PBEsol on r2SCAN geometries run on rhenium [P6_3/mmc, no. 194], Ir dissolved (remark: the same calculation in r2SCAN missed its lab check on differences between solutes) finished: Q_vac (equilibrium, from the most stable site) = 5.94 eV
PBEsol on r2SCAN geometries run on Hf [P63/mmc], dissolved Mn (remark: the same calculation in r2SCAN missed its lab check on differences between solutes) finished: Q_vac (equilibrium, from the most stable site) = 3.27 eV
RPBE on r2SCAN geometries run on titanium [P6_3/mmc, no. 194], Os dissolved (remark: the same calculation in r2SCAN missed its lab check on differences between solutes; this route is in doubt) finished: Q_vac (equilibrium, from the most stable site) = 2.71 eV
RPBE on r2SCAN geometries run on tantalum [Im-3m, no. 229], Bi dissolved (remark: the same calculation in r2SCAN missed its lab check on differences between solutes) finished: Q_vac (equilibrium, from the most stable site) = 3.39 eV
PBEsol on r2SCAN geometries run on osmium [P6_3/mmc, no. 194], Cd dissolved (remark: the same calculation in r2SCAN missed its lab check on differences between solutes) finished: Q_vac (equilibrium, from the most stable site) = 6.07 eV
RPBE on r2SCAN geometries run on Zr [P63/mmc], dissolved Os (remark: the same calculation in r2SCAN missed its lab check on differences between solutes) finished: Q_vac (equilibrium, from the most stable site) = 2.78 eV
r2SCAN meta-GGA run on aluminum [Fm-3m, no. 225], Li dissolved (remark: this method missed its lab check on differences between solutes) finished: Q_vac (equilibrium, from the most stable site) = 1.53 eV
r2SCAN meta-GGA run on copper [Fm-3m, no. 225], Cd dissolved (remark: this method missed its lab check on differences between solutes) finished: Q_vac (equilibrium, from the most stable site) = 1.71 eV
r2SCAN meta-GGA run on molybdenum [Im-3m, no. 229], Ca dissolved (remark: this method missed its lab check on differences between solutes) finished: Q_vac (equilibrium, from the most stable site) = 4.14 eV